Computed values

When SnAuAg2 (space group P3m1) (+1.5% biaxial strain parallel to (0001)) is calculated with RPBE, the mean atomic volume is 21.2 Å³ per atom.
We ran GW (G₀W₀@PBEsol) on α-Li2O and found that its computed smallest valence-to-conduction band gap at the same k-point is 7.607 eV.
When Pb2GeSn (space group P3m1) is calculated with revPBE (remark: doubtful: it includes the strain energy of another functional's geometry), the formation enthalpy is 0.25 eV atom⁻¹.
When BiKNa2F6 (space group Fm-3m) is calculated with r2SCAN, the computed smallest valence-to-conduction band gap at the same k-point is 4.233 eV.
When CuMgP (space group P-62m) is calculated with PBE, the theoretical density is 4.413 g/cm^3, the average nearest-neighbor distance is 2.496 angstrom, the unit-cell parameter a is 6.366 angstrom, the cell parameter along the c axis is 3.822 angstrom and the average nearest-neighbor distance at the 4-coordinate Cu site is 2.459 angstrom.
When Cs2AgSbBr6 double perovskite (space group Fm-3m) (-3% biaxial strain in the (001) plane) is calculated with r2SCAN, the strain energy Es is 11.36 meV/atom and the average in-plane stress (tensile positive) is -1.843 GPa.
When Pb2MgSr2O7 (space group P-421m) is calculated with PBEsol, the electron band mass is 0.37 m₀.
We ran LAK on Sn2Au7Rb4 (space group R-3m) (+2.25% biaxial strain parallel to (11-20)) and found that its density of states within about 0.4 eV of the Fermi energy is 0.251 states/eV per atom.
We ran PBEsol on NiCd2H4 (space group Cmmm) and found that its computed bandgap energy is 0.00 eV.
We ran PBE+D3(BJ) on MoWS2Se2 (space group P-6m2) (+3% biaxial strain parallel to (0001)) and found that its strain energy Es is 24.61 meV/atom and its average in-plane stress (tensile positive) is 6.958 GPa.
When IrRhPt6 (space group P-6m2) (-1.2% biaxial strain in the (0001) plane) is calculated with SevenNet-0 (machine-learned potential), the mean atomic volume is 15.2 Å³ per atom.
When MoIrO5 (space group Amm2) (-2.4% biaxial strain parallel to (001)) is calculated with LAK, the density of states within about 0.2 eV of the Fermi energy is 0.227 states/eV per atom.
When PbFe2ZrO6 (space group R3) is calculated with PBE, the computed bandgap energy is 0.99 eV.
We ran PET-OMAD-S (machine-learned potential) on Pb9Si (space group R3m) and found that its G_Hill is 9.61 GPa, its Young's modulus E in the Hill approximation is 26.14 GPa, its elastic tensor component C11 is 44.74 GPa, its elastic tensor component C12 is 24.73 GPa, its elastic tensor component C13 is 22.18 GPa and its elastic tensor component C33 is 51.66 GPa.
When O3-CoLiO2 (+4.5% [0001] uniaxial strain, lateral dimensions fixed) is calculated with PBEsol (remark: doubtful), the total (electronic + ionic) dielectric constant is 19.1.
We ran r2SCAN on VWN2 (space group Pmn21) (+4.5% biaxial strain in the (001) plane) and found that its density of states within about 0.2 eV of the Fermi energy is 0.617 states/eV per atom, its strain energy Es is 36.17 meV/atom and its average in-plane stress (tensile positive) is 11.46 GPa.